We ran r2SCAN on Heusler Ru₂MnGa in Fm3̄m, no. 225 and found that its real part of the relative permittivity at 633 nm is 4.2 and its imaginary permittivity ε″ at 633 nm is 30.
We ran r2SCAN on ScNi₂P₂ in P4/nmm, no. 129 and found that its real part of the relative permittivity at 633 nm is 4.4 and its imaginary permittivity ε″ at 633 nm is 23.
When Ca₃Ag₈Zn in R3m, no. 160 is calculated with r2SCAN, the real part of the relative permittivity at 633 nm is -13 and the imaginary permittivity ε″ at 633 nm is 6.8.
When Ba₂PaZrO₆ in P4/mmm, no. 123 is calculated with r2SCAN, the real part of the relative permittivity at 633 nm is 3.8 and the imaginary permittivity ε″ at 633 nm is 0.23.
When Ta3Nb in P4/mmm is calculated with r2SCAN, the real part of the relative permittivity at 633 nm is -3.7 and the imaginary permittivity ε″ at 633 nm is 7.9.
When HfGa₂Al₆ in C2/m, no. 12 is calculated with r2SCAN, the real part of the relative permittivity at 633 nm is -16 and the imaginary permittivity ε″ at 633 nm is 50.
We ran r2SCAN on HfSiAs in P4/nmm, no. 129 and found that its real part of the relative permittivity at 633 nm is 8.4 and its imaginary permittivity ε″ at 633 nm is 13.
When BaPdAu in P6̄m2, no. 187 is calculated with r2SCAN, the real part of the relative permittivity at 633 nm is 4.0 and the imaginary permittivity ε″ at 633 nm is 10.
We ran r2SCAN on ScCo2Si4 in Pnma and found that its real part of the relative permittivity at 633 nm is 13 and its imaginary permittivity ε″ at 633 nm is 20.
When CaIr2In3 in Cmcm is calculated with r2SCAN, the real part of the relative permittivity at 633 nm is -0.40 and the imaginary permittivity ε″ at 633 nm is 14.
When Sc₄Pd₂AgZn in R3̄m, no. 166 is calculated with r2SCAN, the real part of the relative permittivity at 633 nm is -3.1 and the imaginary permittivity ε″ at 633 nm is 5.5.
We ran r2SCAN on TiPd₄Cu in C2/m, no. 12 and found that its real part of the relative permittivity at 633 nm is 4.7 and its imaginary permittivity ε″ at 633 nm is 34.